DFT results

Crystal & Case & Method & Remark & NQCC C_Q for ¹⁷O [MHz] \\
\hline
low-density a-InGaZnO4 (ρ = 5.24 g/cm³) & O atom (bonded to 1 Ga and 2 Zn at 1.82 to 1.96 Å), defect-free, melt-quenched sample 3 & LAK on r2SCAN geometries & such values missed their lab check; a learned potential made the glass & 4.21 \\